r2SCAN+rVV10 predicts that a shorted thin-film capacitor of wurtzite-structured AlN(0001) with O-terminated RuO₂(100) as top and bottom electrodes (8 cation planes thick, rutile RuO2 strained to fit the film, single domain, at the interface that the polarization points toward) (remark: not checked against measurements; an electrode reconstructed; an interface reacted) has an area-normalised count of contacts from film aluminum to electrode oxygen of 12.0 per nm², a smallest interatomic separation between film-side Al and electrode-side O of 1.74 Å, an average Al(film)–O(electrode) contact distance of 1.85 Å, an area-normalised count of contacts from film nitrogen to electrode ruthenium of 2.4 per nm², a smallest interatomic separation between film-side N and electrode-side Ru of 2.03 Å and an average N(film)–Ru(electrode) contact distance of 2.04 Å.
r2SCAN+rVV10 gives a shorted MIM capacitor with a wurtzite AlN(0001) layer and SrMoO₃(001) electrodes (SrO termination) (8 cation planes thick, cubic perovskite SrMoO3 strained to fit the film, single domain, at the interface that the polarization points toward) (remark: not checked against measurements; an electrode reconstructed; an interface reacted) an area-normalised count of contacts from film aluminum to electrode oxygen of 6.7 per nm², a smallest interatomic separation between film-side Al and electrode-side O of 1.77 Å, an average Al(film)–O(electrode) contact distance of 1.78 Å, an area-normalised count of contacts from film aluminum to electrode strontium of 20.0 per nm², a smallest interatomic separation between film-side Al and electrode-side Sr of 3.00 Å and an average Al(film)–Sr(electrode) contact distance of 3.35 Å.